Computed values

Within Boltzmann equation in r²SCAN, YZr2Co2NiSb3 in P3m1 is found to have a wave-like tunneling fraction of the lattice thermal conductivity at 300 K from the Boltzmann transport equation with r2SCAN of 4.56 %, a lattice thermal conductivity anisotropy ratio κ$_{max}$/κ$_{min}$ at 300 K (BTE, r2SCAN) of 1.30, a r2SCAN BTE phonon thermal conductivity κ$_{ph}$ in the direction of poorest heat conduction at 300 K of 8.38 W/m·K, a r2SCAN BTE mode-averaged phonon linewidth normalized by frequency at 300 K of 0.53 % and an average κ$_L$ (r2SCAN, 300 K) of 10.1 W/m·K. The (11-1) surface of Ba2Sr2AsPH2 in P21 was studied in r²SCAN+rVV10, where its surface energy per unit area equals 0.59 J/m2.